Relaxed structures from a DFT study of the reaction N-H* + SnMe4 → N-SnMe3* + CH4 (first ligand exchange) on β-Si3N4(0001) with 6.0 NH2 and 6.0 NH per nm²

They can include metastable forms, forms that only their symmetry keeps from distorting, and reference structures, such as a clean host or a free molecule. Many lattices were held, and may come from another functional. Learned potentials proposed many of the starting structures, and made any amorphous part.

A slab (4 C, 57 H, 69 N, 45 Si and 1 Sn atoms), relaxed in r2SCAN+rVV10 with the first 60 atoms held:
176
Lattice="13.1581 0 0 -6.5791 11.3953 0 0 0 27.5" pbc="T T F"
H 10.907 0.976 6
H 6.859 1.361 6
H 1.971 1.461 6
H 4.328 4.775 6
H 0.28 5.159 6
H 8.55 5.26 6
H -2.251 8.573 6
H 6.859 8.958 6
H 1.971 9.058 6
H 4.546 1.866 6.36
H -0.657 2.727 6.36
H 9.269 3.005 6.359
H -2.033 5.664 6.36
H 5.922 6.525 6.36
H 2.689 6.803 6.359
H 4.546 9.463 6.36
H -0.657 10.323 6.36
H -3.89 10.602 6.359
N 8.772 0 7.197
Si 10.487 0.212 7.197
Si 7.731 1.379 7.197
Si 1.52 2.207 7.197
N -0.203 2.392 7.197
N 4.609 2.426 7.197
N 8.752 2.779 7.197
N 2.193 3.798 7.197
Si 3.908 4.011 7.197
Si 1.152 5.177 7.197
Si 8.099 6.006 7.197
N -1.97 6.225 7.197
N 6.376 6.191 7.197
N 2.173 6.577 7.197
N -4.386 7.597 7.197
Si -2.672 7.809 7.197
Si 7.731 8.975 7.197
Si 1.52 9.804 7.197
N -0.203 9.989 7.197
N 4.609 10.023 7.197
N -4.406 10.375 7.197
N 4.386 0 8.649
N 10.985 1.02 8.649
N 1.97 1.372 8.649
N 6.783 1.406 8.649
Si 5.059 1.591 8.649
Si -1.152 2.42 8.649
Si 9.251 3.586 8.649
N -2.193 3.799 8.649
N 4.406 4.818 8.649
N 0.203 5.205 8.649
N 8.549 5.171 8.649
Si -1.52 5.389 8.649
Si 5.427 6.218 8.649
Si 2.672 7.384 8.649
N 4.386 7.597 8.649
N -2.173 8.617 8.649
N 1.97 8.969 8.649
N 6.782 9.003 8.649
Si 5.059 9.188 8.649
Si -1.152 10.017 8.649
Si -3.908 11.183 8.649
N 8.772 0 10.134
Si 10.494 0.2 10.101
Si 7.738 1.39 10.101
Si 1.506 2.207 10.101
N -0.219 2.391 10.093
N 4.617 2.413 10.093
N 8.76 2.792 10.094
N 2.193 3.798 10.132
Si 3.914 3.999 10.101
Si 1.159 5.189 10.101
Si 8.086 6.006 10.102
N -1.962 6.212 10.094
N 6.361 6.19 10.094
N 2.181 6.59 10.093
N -4.386 7.597 10.132
Si -2.665 7.798 10.102
Si 7.738 8.987 10.102
Si 1.505 9.804 10.101
N -0.219 9.989 10.094
N 4.618 10.01 10.094
N -4.399 10.389 10.094
N 4.385 0 11.645
N 10.992 1.001 11.555
N 1.95 1.375 11.555
N 6.794 1.421 11.555
Si 5.074 1.587 11.554
Si -1.163 2.409 11.554
Si 9.247 3.601 11.556
N -2.193 3.799 11.646
N 4.413 4.801 11.555
N 0.215 5.22 11.555
N 8.53 5.173 11.557
Si -1.505 5.386 11.555
Si 5.417 6.207 11.555
Si 2.669 7.4 11.554
N 4.387 7.597 11.646
N -2.167 8.599 11.557
N 1.952 8.972 11.555
N 6.795 9.018 11.557
Si 5.075 9.184 11.556
Si -1.164 10.006 11.555
Si -3.913 11.197 11.556
N -0.156 2.428 12.934
N 4.553 2.45 12.933
N 8.761 2.72 12.937
N -2.019 6.249 12.937
N 6.422 6.221 12.938
N 2.181 6.518 12.933
N -0.157 10.024 12.937
N 4.557 10.046 12.938
N -4.403 10.32 12.938
Si 10.477 0.226 13.017
Si 7.723 1.363 13.017
Si 1.537 2.21 13.017
Si 3.896 4.025 13.016
Si 1.145 5.161 13.016
Si 8.116 6.006 13.02
Si -2.682 7.823 13.019
Si 7.724 8.959 13.02
Si 1.536 9.805 13.017
N 8.772 0 13.193
N 2.193 3.799 13.181
N -4.386 7.596 13.183
H 4.123 1.816 13.609
H 9.525 2.665 13.612
H -0.49 3.117 13.611
H -2.443 5.616 13.617
H 2.943 6.464 13.611
H 6.086 6.907 13.615
H 4.13 9.41 13.615
H -3.642 10.271 13.618
H -0.495 10.711 13.613
N 10.936 1.139 14.412
N 6.704 1.307 14.411
N 2.1 1.375 14.421
N 4.34 4.929 14.42
N 0.142 5.097 14.422
N 8.677 5.169 14.424
N -2.238 8.726 14.425
N 6.72 8.887 14.425
N 2.092 8.952 14.414
H 1.794 0.42 14.55
H 11.92 1.358 14.498
H 6.021 2.051 14.492
H 8.372 4.212 14.548
H 5.32 5.147 14.541
H -0.534 5.839 14.544
H 1.787 7.99 14.499
H -1.258 8.936 14.555
H 6.048 9.632 14.56
H 10.568 0.775 15.281
H 7.205 1.179 15.281
H 2.033 1.906 15.28
H 3.922 4.6 15.281
H 0.637 4.899 15.282
H 8.607 5.694 15.286
H -2.666 8.405 15.284
H 7.209 8.669 15.283
H 1.956 9.454 15.281
H 9.063 2.168 16.191
H 3.917 10.1 16.165
H 0.164 10.552 16.162
C 8.789 2.058 17.242
C 3.93 10.324 17.233
C 0.356 10.405 17.227
H 7.811 2.518 17.403
H 0.419 9.333 17.43
H 4.822 10.913 17.461
H 9.527 2.597 17.842
H 3.993 9.377 17.775
H -0.49 10.814 17.783
Sn 2.165 11.389 17.886
C 2.157 11.379 20.042
H 9.666 0.402 20.432
H 7.902 0.577 20.42
H 2.053 10.357 20.413

A slab (4 C, 57 H, 69 N, 45 Si and 1 Sn atoms), relaxed in r2SCAN+rVV10 with the first 60 atoms held:
176
Lattice="13.1581 0 0 -6.5791 11.3953 0 0 0 27.5" pbc="T T F"
H 10.907 0.976 6
H 6.859 1.361 6
H 1.971 1.461 6
H 4.328 4.775 6
H 0.28 5.159 6
H 8.55 5.26 6
H -2.251 8.573 6
H 6.859 8.958 6
H 1.971 9.058 6
H 4.546 1.866 6.36
H -0.657 2.727 6.36
H 9.269 3.005 6.359
H -2.033 5.664 6.36
H 5.922 6.525 6.36
H 2.689 6.803 6.359
H 4.546 9.463 6.36
H -0.657 10.323 6.36
H -3.89 10.602 6.359
N 8.772 0 7.197
Si 10.487 0.212 7.197
Si 7.731 1.379 7.197
Si 1.52 2.207 7.197
N -0.203 2.392 7.197
N 4.609 2.426 7.197
N 8.752 2.779 7.197
N 2.193 3.798 7.197
Si 3.908 4.011 7.197
Si 1.152 5.177 7.197
Si 8.099 6.006 7.197
N -1.97 6.225 7.197
N 6.376 6.191 7.197
N 2.173 6.577 7.197
N -4.386 7.597 7.197
Si -2.672 7.809 7.197
Si 7.731 8.975 7.197
Si 1.52 9.804 7.197
N -0.203 9.989 7.197
N 4.609 10.023 7.197
N -4.406 10.375 7.197
N 4.386 0 8.649
N 10.985 1.02 8.649
N 1.97 1.372 8.649
N 6.783 1.406 8.649
Si 5.059 1.591 8.649
Si -1.152 2.42 8.649
Si 9.251 3.586 8.649
N -2.193 3.799 8.649
N 4.406 4.818 8.649
N 0.203 5.205 8.649
N 8.549 5.171 8.649
Si -1.52 5.389 8.649
Si 5.427 6.218 8.649
Si 2.672 7.384 8.649
N 4.386 7.597 8.649
N -2.173 8.617 8.649
N 1.97 8.969 8.649
N 6.782 9.003 8.649
Si 5.059 9.188 8.649
Si -1.152 10.017 8.649
Si -3.908 11.183 8.649
Si 10.493 0.199 10.102
Si 7.739 1.389 10.102
Si 1.505 2.207 10.102
N -0.219 2.39 10.094
N 4.617 2.413 10.093
N 8.76 2.792 10.093
N 2.193 3.798 10.132
Si 3.915 3.998 10.101
Si 1.16 5.189 10.1
Si 8.085 6.007 10.102
N -1.962 6.212 10.093
N 6.36 6.19 10.094
N 2.182 6.59 10.092
N -4.386 7.598 10.133
Si -2.664 7.798 10.102
Si 7.738 8.988 10.101
Si 1.505 9.802 10.106
N -0.219 9.989 10.094
N 4.617 10.009 10.095
N -4.399 10.388 10.093
N 2.193 11.393 10.135
N 4.385 0.001 11.641
N 10.991 1 11.557
N 1.949 1.373 11.554
N 6.796 1.423 11.556
Si 5.076 1.585 11.553
Si -1.164 2.407 11.555
Si 9.248 3.602 11.554
N -2.192 3.798 11.643
N 4.415 4.797 11.556
N 0.215 5.219 11.553
N 8.53 5.174 11.556
Si -1.505 5.385 11.554
Si 5.417 6.205 11.556
Si 2.669 7.401 11.551
N 4.387 7.596 11.646
N -2.165 8.599 11.557
N 1.943 8.969 11.563
N 6.794 9.02 11.556
Si 5.074 9.185 11.557
Si -1.163 10.007 11.555
Si -3.911 11.197 11.553
N -0.158 2.424 12.935
N 4.56 2.444 12.937
N 8.762 2.724 12.935
N -2.02 6.248 12.935
N 6.421 6.22 12.941
N 2.202 6.492 12.925
N -0.161 10.038 12.937
N 4.549 10.045 12.94
N -4.399 10.319 12.935
Si 10.472 0.228 13.021
Si 7.726 1.368 13.018
Si 1.535 2.202 13.018
Si 3.897 4.016 13.013
Si 1.145 5.148 13.012
Si 8.116 6.007 13.019
Si -2.682 7.822 13.019
Si 7.726 8.962 13.017
Si 1.532 9.804 13.04
N 8.768 0.002 13.197
N 2.194 3.788 13.179
N -4.387 7.597 13.186
H 4.133 1.81 13.614
H 9.523 2.672 13.614
H -0.494 3.104 13.618
H -2.441 5.614 13.617
H 2.986 6.395 13.575
H 6.089 6.912 13.615
H 4.11 9.411 13.61
H -3.639 10.271 13.616
H -0.501 10.728 13.609
H 1.879 7.91 14.22
N 10.924 1.14 14.417
N 6.724 1.327 14.427
N 2.098 1.369 14.423
N 4.334 4.923 14.42
N 0.144 5.094 14.418
N 8.68 5.173 14.424
N -2.232 8.724 14.422
N 2.044 8.902 14.403
N 6.715 8.901 14.415
H 11.906 1.352 14.529
H 6.051 2.077 14.527
H 5.314 5.145 14.54
H -0.527 5.843 14.534
H -1.251 8.945 14.537
H 6.042 9.646 14.532
H 1.791 0.414 14.555
H 8.377 4.218 14.558
H 10.519 0.802 15.28
H 7.238 1.179 15.286
H 2.035 1.902 15.281
H 3.923 4.587 15.281
H 0.648 4.917 15.277
H 8.636 5.707 15.281
H -2.651 8.412 15.288
H 7.188 8.68 15.281
H 4.957 7.271 16.119
H -0.468 10.73 16.053
Sn 1.812 9.226 16.401
H 4.355 10.21 16.448
H 6.402 6.339 16.553
H 2.492 6.608 16.586
C -0.025 10.239 16.921
H 0.777 6.792 17.021
C 5.571 6.925 16.95
C 3.521 10.312 17.147
C 1.779 7.208 17.156
H -0.736 9.51 17.316
H 3.288 11.371 17.283
H 5.96 7.783 17.5
H 4.976 6.305 17.621
H 0.166 10.989 17.692
H 3.823 9.901 18.113
H 2.041 7.165 18.214

A slab (4 C, 57 H, 69 N, 45 Si and 1 Sn atoms), relaxed in r2SCAN+rVV10 with the first 60 atoms held:
176
Lattice="13.1581 0 0 -6.5791 11.3953 0 0 0 27.5" pbc="T T F"
H 10.907 0.976 6
H 6.859 1.361 6
H 1.971 1.461 6
H 4.328 4.775 6
H 0.28 5.159 6
H 8.55 5.26 6
H -2.251 8.573 6
H 6.859 8.958 6
H 1.971 9.058 6
H 4.546 1.866 6.36
H -0.657 2.727 6.36
H 9.269 3.005 6.359
H -2.033 5.664 6.36
H 5.922 6.525 6.36
H 2.689 6.803 6.359
H 4.546 9.463 6.36
H -0.657 10.323 6.36
H -3.89 10.602 6.359
N 8.772 0 7.197
Si 10.487 0.212 7.197
Si 7.731 1.379 7.197
Si 1.52 2.207 7.197
N -0.203 2.392 7.197
N 4.609 2.426 7.197
N 8.752 2.779 7.197
N 2.193 3.798 7.197
Si 3.908 4.011 7.197
Si 1.152 5.177 7.197
Si 8.099 6.006 7.197
N -1.97 6.225 7.197
N 6.376 6.191 7.197
N 2.173 6.577 7.197
N -4.386 7.597 7.197
Si -2.672 7.809 7.197
Si 7.731 8.975 7.197
Si 1.52 9.804 7.197
N -0.203 9.989 7.197
N 4.609 10.023 7.197
N -4.406 10.375 7.197
N 4.386 0 8.649
N 10.985 1.02 8.649
N 1.97 1.372 8.649
N 6.783 1.406 8.649
Si 5.059 1.591 8.649
Si -1.152 2.42 8.649
Si 9.251 3.586 8.649
N -2.193 3.799 8.649
N 4.406 4.818 8.649
N 0.203 5.205 8.649
N 8.549 5.171 8.649
Si -1.52 5.389 8.649
Si 5.427 6.218 8.649
Si 2.672 7.384 8.649
N 4.386 7.597 8.649
N -2.173 8.617 8.649
N 1.97 8.969 8.649
N 6.782 9.003 8.649
Si 5.059 9.188 8.649
Si -1.152 10.017 8.649
Si -3.908 11.183 8.649
N 8.773 0 10.132
Si 10.494 0.2 10.102
Si 7.739 1.39 10.102
Si 1.505 2.208 10.101
N -0.219 2.391 10.094
N 4.618 2.413 10.094
N 8.76 2.792 10.094
N 2.193 3.798 10.131
Si 3.914 3.998 10.101
Si 1.159 5.189 10.102
Si 8.085 6.006 10.102
N -1.962 6.211 10.094
N 6.361 6.19 10.093
N 2.181 6.59 10.093
N -4.386 7.597 10.132
Si -2.665 7.797 10.101
Si 7.738 8.988 10.101
Si 1.506 9.805 10.101
N -0.219 9.988 10.094
N 4.618 10.01 10.093
N -4.399 10.389 10.094
N 4.386 0 11.643
N 10.993 1.001 11.557
N 1.951 1.376 11.555
N 6.796 1.42 11.556
Si 5.076 1.586 11.555
Si -1.163 2.408 11.557
Si 9.246 3.601 11.556
N -2.193 3.798 11.646
N 4.414 4.8 11.555
N 0.215 5.22 11.556
N 8.529 5.173 11.557
Si -1.505 5.385 11.556
Si 5.416 6.207 11.554
Si 2.668 7.4 11.554
N 4.386 7.597 11.645
N -2.167 8.599 11.556
N 1.951 8.971 11.555
N 6.795 9.02 11.555
Si 5.075 9.184 11.554
Si -1.164 10.005 11.554
Si -3.911 11.2 11.554
N -0.157 2.424 12.938
N 4.561 2.448 12.936
N 8.758 2.722 12.937
N -2.021 6.249 12.937
N 6.421 6.226 12.936
N 2.181 6.52 12.936
N -0.16 10.02 12.937
N 4.556 10.044 12.936
N -4.399 10.322 12.936
Si 10.476 0.226 13.02
Si 7.725 1.362 13.018
Si 1.537 2.21 13.018
Si 3.898 4.021 13.014
Si 1.145 5.161 13.019
Si 8.116 6.008 13.019
Si -2.683 7.823 13.018
Si 7.727 8.963 13.015
Si 1.534 9.806 13.015
N 2.195 3.799 13.18
N -4.387 7.598 13.181
N 2.193 11.393 13.181
H 4.136 1.815 13.616
H 9.517 2.671 13.619
H -0.493 3.107 13.619
H -2.444 5.617 13.619
H 2.947 6.467 13.608
H 6.084 6.917 13.608
H 4.126 9.406 13.608
H -3.638 10.271 13.616
H -0.496 10.704 13.616
N 10.92 1.126 14.425
N 6.723 1.292 14.425
N 2.1 1.377 14.424
N 4.352 4.92 14.421
N 0.144 5.096 14.425
N 8.674 5.173 14.425
N -2.242 8.726 14.424
N 6.721 8.909 14.421
N 2.086 8.963 14.421
H 1.793 0.421 14.549
H 11.903 1.342 14.538
H 8.37 4.215 14.537
H 5.338 5.113 14.535
H -0.533 5.839 14.538
H 1.758 8.012 14.534
H -1.261 8.937 14.549
H 6.061 9.669 14.531
H 6.05 2.037 14.553
H 10.524 0.772 15.287
H 7.224 1.093 15.282
H 2.02 1.908 15.281
H 3.945 4.574 15.281
H 0.651 4.931 15.286
H 8.559 5.694 15.286
H -2.661 8.388 15.281
H 7.226 8.737 15.281
H 1.987 9.488 15.281
H 2.671 6.445 15.983
H 6.241 6.697 15.956
H 4.259 9.671 15.985
C 6.144 6.547 17.033
C 2.604 6.614 17.058
C 4.424 9.646 17.063
H 6.06 5.478 17.239
H 1.724 7.225 17.271
H 5.384 10.117 17.289
H 7.041 6.927 17.529
H 2.489 5.652 17.566
H 3.633 10.216 17.559
Sn 4.399 7.598 17.741
C 4.424 7.576 19.9
H 4.453 6.548 20.268
H 3.531 8.062 20.298
H 5.303 8.103 20.276

A slab (4 C, 57 H, 69 N, 45 Si and 1 Sn atoms), relaxed in r2SCAN+rVV10 with the first 60 atoms held:
176
Lattice="13.1581 0 0 -6.5791 11.3953 0 0 0 27.5" pbc="T T F"
H 10.907 0.976 6
H 6.859 1.361 6
H 1.971 1.461 6
H 4.328 4.775 6
H 0.28 5.159 6
H 8.55 5.26 6
H -2.251 8.573 6
H 6.859 8.958 6
H 1.971 9.058 6
H 4.546 1.866 6.36
H -0.657 2.727 6.36
H 9.269 3.005 6.359
H -2.033 5.664 6.36
H 5.922 6.525 6.36
H 2.689 6.803 6.359
H 4.546 9.463 6.36
H -0.657 10.323 6.36
H -3.89 10.602 6.359
N 8.772 0 7.197
Si 10.487 0.212 7.197
Si 7.731 1.379 7.197
Si 1.52 2.207 7.197
N -0.203 2.392 7.197
N 4.609 2.426 7.197
N 8.752 2.779 7.197
N 2.193 3.798 7.197
Si 3.908 4.011 7.197
Si 1.152 5.177 7.197
Si 8.099 6.006 7.197
N -1.97 6.225 7.197
N 6.376 6.191 7.197
N 2.173 6.577 7.197
N -4.386 7.597 7.197
Si -2.672 7.809 7.197
Si 7.731 8.975 7.197
Si 1.52 9.804 7.197
N -0.203 9.989 7.197
N 4.609 10.023 7.197
N -4.406 10.375 7.197
N 4.386 0 8.649
N 10.985 1.02 8.649
N 1.97 1.372 8.649
N 6.783 1.406 8.649
Si 5.059 1.591 8.649
Si -1.152 2.42 8.649
Si 9.251 3.586 8.649
N -2.193 3.799 8.649
N 4.406 4.818 8.649
N 0.203 5.205 8.649
N 8.549 5.171 8.649
Si -1.52 5.389 8.649
Si 5.427 6.218 8.649
Si 2.672 7.384 8.649
N 4.386 7.597 8.649
N -2.173 8.617 8.649
N 1.97 8.969 8.649
N 6.782 9.003 8.649
Si 5.059 9.188 8.649
Si -1.152 10.017 8.649
Si -3.908 11.183 8.649
N 8.773 -0.001 10.135
Si 10.494 0.2 10.101
Si 7.738 1.39 10.103
Si 1.506 2.207 10.102
N -0.219 2.391 10.093
N 4.618 2.413 10.095
N 8.76 2.791 10.093
N 2.193 3.798 10.132
Si 3.915 3.998 10.102
Si 1.159 5.188 10.101
Si 8.085 6.007 10.101
N -1.962 6.212 10.094
N 6.36 6.191 10.094
N 2.181 6.59 10.093
N -4.386 7.597 10.133
Si -2.664 7.798 10.101
Si 7.738 8.988 10.101
Si 1.506 9.804 10.101
N -0.219 9.989 10.094
N 4.618 10.009 10.094
N -4.399 10.389 10.094
N 4.385 0.001 11.646
N 10.993 1.001 11.554
N 1.951 1.375 11.556
N 6.795 1.419 11.557
Si 5.075 1.587 11.557
Si -1.163 2.409 11.554
Si 9.246 3.601 11.555
N -2.193 3.798 11.645
N 4.414 4.8 11.555
N 0.216 5.219 11.554
N 8.532 5.174 11.554
Si -1.504 5.385 11.554
Si 5.417 6.206 11.556
Si 2.668 7.399 11.554
N 4.387 7.597 11.649
N -2.165 8.599 11.555
N 1.951 8.972 11.556
N 6.794 9.019 11.556
Si 5.074 9.185 11.557
Si -1.163 10.007 11.555
Si -3.912 11.198 11.556
N -0.154 2.431 12.933
N 4.561 2.451 12.938
N 8.754 2.723 12.936
N -2.016 6.249 12.937
N 6.425 6.219 12.937
N 2.182 6.516 12.934
N -0.159 10.023 12.937
N 4.555 10.048 12.939
N -4.402 10.319 12.938
Si 10.475 0.231 13.018
Si 7.722 1.364 13.023
Si 1.539 2.209 13.018
Si 3.899 4.025 13.019
Si 1.146 5.159 13.015
Si 8.119 6.006 13.017
Si -2.679 7.823 13.017
Si 7.726 8.956 13.015
Si 1.534 9.806 13.017
N 8.771 -0.001 13.192
N 2.195 3.798 13.182
N -4.383 7.595 13.181
H 4.138 1.819 13.619
H 9.516 2.673 13.614
H -0.486 3.125 13.606
H -2.442 5.616 13.615
H 2.949 6.455 13.607
H 6.091 6.902 13.618
H 4.109 9.415 13.606
H -3.641 10.269 13.617
H -0.494 10.71 13.615
N 10.929 1.155 14.402
N 6.719 1.296 14.427
N 2.094 1.373 14.424
N 4.338 4.935 14.42
N 0.143 5.091 14.421
N 8.686 5.171 14.42
N -2.239 8.726 14.423
N 2.092 8.95 14.409
N 6.711 8.883 14.413
H 1.787 0.416 14.545
H 11.905 1.4 14.498
H -0.531 5.835 14.546
H 1.808 7.981 14.488
H -1.259 8.943 14.548
H 6.021 9.618 14.503
H 6.044 2.038 14.553
H 8.376 4.218 14.554
H 5.317 5.15 14.553
H 10.522 0.872 15.282
H 7.206 1.082 15.289
H 2.009 1.898 15.285
H 3.903 4.629 15.281
H 0.639 4.889 15.279
H 8.631 5.706 15.277
H -2.661 8.4 15.282
H 7.198 8.725 15.286
H 1.984 9.438 15.288
H 4.401 8.101 15.954
H 6.156 11.206 16.146
H 2.381 11.254 16.119
C 4.202 8.114 17.027
H 3.219 7.673 17.205
C 6.066 11.145 17.232
C 2.515 11.256 17.204
H 9.192 0.896 17.538
H 4.952 7.506 17.538
H 12.643 0.764 17.639
H 6.935 10.614 17.627
H 1.619 10.83 17.665
Sn 4.257 10.119 17.812
C 4.201 10.009 19.966
H 3.305 9.48 20.295
H 5.076 9.475 20.341
H 4.194 11.01 20.4

A slab (4 C, 57 H, 69 N, 45 Si and 1 Sn atoms), relaxed in r2SCAN+rVV10 with the first 60 atoms held:
176
Lattice="13.1581 0 0 -6.5791 11.3953 0 0 0 27.5" pbc="T T F"
H 10.907 0.976 6
H 6.859 1.361 6
H 1.971 1.461 6
H 4.328 4.775 6
H 0.28 5.159 6
H 8.55 5.26 6
H -2.251 8.573 6
H 6.859 8.958 6
H 1.971 9.058 6
H 4.546 1.866 6.36
H -0.657 2.727 6.36
H 9.269 3.005 6.359
H -2.033 5.664 6.36
H 5.922 6.525 6.36
H 2.689 6.803 6.359
H 4.546 9.463 6.36
H -0.657 10.323 6.36
H -3.89 10.602 6.359
N 8.772 0 7.197
Si 10.487 0.212 7.197
Si 7.731 1.379 7.197
Si 1.52 2.207 7.197
N -0.203 2.392 7.197
N 4.609 2.426 7.197
N 8.752 2.779 7.197
N 2.193 3.798 7.197
Si 3.908 4.011 7.197
Si 1.152 5.177 7.197
Si 8.099 6.006 7.197
N -1.97 6.225 7.197
N 6.376 6.191 7.197
N 2.173 6.577 7.197
N -4.386 7.597 7.197
Si -2.672 7.809 7.197
Si 7.731 8.975 7.197
Si 1.52 9.804 7.197
N -0.203 9.989 7.197
N 4.609 10.023 7.197
N -4.406 10.375 7.197
N 4.386 0 8.649
N 10.985 1.02 8.649
N 1.97 1.372 8.649
N 6.783 1.406 8.649
Si 5.059 1.591 8.649
Si -1.152 2.42 8.649
Si 9.251 3.586 8.649
N -2.193 3.799 8.649
N 4.406 4.818 8.649
N 0.203 5.205 8.649
N 8.549 5.171 8.649
Si -1.52 5.389 8.649
Si 5.427 6.218 8.649
Si 2.672 7.384 8.649
N 4.386 7.597 8.649
N -2.173 8.617 8.649
N 1.97 8.969 8.649
N 6.782 9.003 8.649
Si 5.059 9.188 8.649
Si -1.152 10.017 8.649
Si -3.908 11.183 8.649
N 8.772 0 10.132
Si 10.494 0.2 10.102
Si 7.738 1.39 10.101
Si 1.506 2.207 10.102
N -0.219 2.391 10.094
N 4.618 2.413 10.094
N 8.76 2.792 10.094
N 2.193 3.798 10.131
Si 3.914 3.998 10.101
Si 1.159 5.188 10.101
Si 8.085 6.006 10.101
N -1.962 6.211 10.094
N 6.36 6.19 10.094
N 2.181 6.59 10.094
N -4.386 7.597 10.132
Si -2.665 7.797 10.101
Si 7.739 8.988 10.101
Si 1.506 9.806 10.099
N -0.219 9.989 10.093
N 4.618 10.01 10.094
N -4.398 10.39 10.094
N 4.387 0.001 11.647
N 10.991 1.002 11.556
N 1.952 1.376 11.556
N 6.795 1.42 11.556
Si 5.076 1.589 11.557
Si -1.163 2.408 11.557
Si 9.246 3.601 11.556
N -2.194 3.798 11.647
N 4.411 4.802 11.556
N 0.215 5.218 11.555
N 8.531 5.174 11.555
Si -1.505 5.385 11.555
Si 5.417 6.206 11.556
Si 2.668 7.399 11.554
N 4.386 7.597 11.648
N -2.166 8.599 11.555
N 1.953 8.972 11.55
N 6.796 9.017 11.555
Si 5.076 9.184 11.556
Si -1.163 10.006 11.555
Si -3.911 11.199 11.555
N -0.158 2.421 12.939
N 4.562 2.454 12.939
N 8.753 2.725 12.938
N -2.018 6.249 12.937
N 6.422 6.219 12.938
N 2.174 6.523 12.937
N -0.157 10.018 12.936
N 4.56 10.048 12.936
N -4.401 10.321 12.936
Si 10.477 0.226 13.019
Si 7.723 1.363 13.019
Si 1.537 2.21 13.018
Si 3.897 4.026 13.018
Si 1.143 5.161 13.018
Si 8.116 6.007 13.017
Si -2.681 7.823 13.017
Si 7.727 8.96 13.016
Si 1.538 9.807 13.008
N 8.772 0 13.181
N 2.193 3.799 13.18
N -4.385 7.596 13.181
H 4.137 1.82 13.618
H 9.512 2.677 13.62
H -0.493 3.105 13.619
H -2.443 5.615 13.616
H 2.935 6.474 13.616
H 6.085 6.902 13.617
H 4.143 9.415 13.62
H -3.642 10.273 13.617
H -0.489 10.708 13.612
N 10.915 1.128 14.427
N 6.719 1.285 14.422
N 2.101 1.375 14.422
N 4.333 4.932 14.426
N 0.141 5.091 14.424
N 8.679 5.174 14.424
N -2.236 8.726 14.422
N 6.723 8.893 14.419
N 2.097 8.969 14.416
H 1.795 0.419 14.546
H -0.534 5.836 14.541
H 1.751 8.026 14.542
H -1.256 8.945 14.539
H 11.895 1.339 14.558
H 6.044 2.025 14.562
H 8.369 4.221 14.557
H 5.315 5.136 14.559
H 6.062 9.647 14.554
H 10.487 0.797 15.282
H 7.194 1.04 15.281
H 2.026 1.904 15.281
H 3.903 4.603 15.281
H 0.648 4.917 15.283
H 8.615 5.709 15.28
H -2.653 8.397 15.284
H 7.21 8.678 15.28
H 1.981 9.519 15.258
H 4.523 8.72 16.079
H 2.382 6.487 16.268
H 0.375 9.578 16.884
H 4.6 10.209 17.048
C 4.507 9.121 17.094
H 1.521 10.898 17.193
C 2.103 6.583 17.321
H 1.027 6.425 17.421
H 5.36 8.722 17.648
C 1.095 9.977 17.602
H 2.625 5.813 17.894
Sn 2.66 8.541 18.036
H 0.564 10.227 18.523
C 2.903 8.468 20.178
H 3.696 7.768 20.448
H 1.974 8.141 20.65
H 3.161 9.455 20.568
